Calculations on trigonal Hg1 Mn3 Se3 Te1 (P3m1, no. 156) with optB88-vdW+SOC (remark: not the ground state) yield a net magnetization of 1.87 μB per atom. Calculations on orthorhombic Ag3 Au1 Ca4 P4 (Imm2, no. 44) with PET-MAD-S 1.6 (machine-learned potential) yield a polycrystalline shear wave velocity of 2.623 km s⁻¹ and a Debye temperature (elastic) of 315.6 K.